Ag3HfRh8 [P3m1] by BEEF-vdW -> mean atomic volume 16 Å^3/atom
C5H5N3O [P-1], at p = 8 GPa by r2SCAN+D3(BJ) -> lowest Γ-point phonon frequency excluding acoustic modes (imaginary reported as negative) 69.16 cm-1
Fe3N [P6_322], 90° spin spiral by WC -> net magnetization 0.0 μB per atom [measured: Fe3N (ε, P6322): saturation moment per atom 1.5 μB]
C3H20N4O10 [Fmm2] by HSE06+D3(BJ) -> theoretical minimum direct band gap 6.579 eV
HfMn2Ni9 [P4/mmm], -0.75% uniaxial strain along [100] by HSE06 -> net magnetization 1.0 μB per atom
AgSc2AsSe2 [I-4m2] by HSE06 -> mean atomic volume 28 Å^3/atom
MgCd6S7 [R3m] by PET-OMAD-S (machine-learned potential) -> mean atomic volume 24 Å^3/atom
Ru2NiAl [Fm-3m], biaxially strained by +1% in the (001) plane by PET-OMat-S (machine-learned potential) -> mean atomic volume 13 Å^3/atom
Mg3Al2S6 [R3] by r2SCAN0 -> mean atomic volume 23 Å^3/atom
Mo2WCo5Ni4 [Pmm2] by MS2 -> density of states within about 0.4 eV of the Fermi energy 1.176 states/eV per atom
Cs2LiNF6 [Fm-3m], at p = 3 GPa by r2SCANh -> mean atomic volume 14 Å^3/atom
Ga5Al3Se5S3 [P3m1], [1-100] axis strained uniaxially by +1.5% by rev-vdW-DF2 -> mean atomic volume 24 Å^3/atom